* monoclinic HfO2 (P21/c), Sc on Hf's site, net spin 2 μB at charge +1 and 1 μB at charge 0: hybrid DFT (HSE06) (remark: the same atoms are lower as another defect) mass-weighted lattice relaxation ΔQ between the +1 and 0 charge states 3.08 amu^½ Å, maximum ionic displacement between the +1 and 0 charge states 0.20 Å